crystal & symmetry & system & functional & calculated VBM–CBM gap [eV] \\
\hline
Mo2AsS2 & P2_1/m & (010) slab, 9.5 Å slab & HSE06 & 0.0 \\
CaZrP & P4/nmm & - & rVV10 & 0.0 \\
Sc2ZrPd & P4/mmm & (110) slab, 7.0 Å slab & PBEsol & 0.0 \\
Mg2CdAg3Cu2 & C222 & - & vdW-DF & 0.0 \\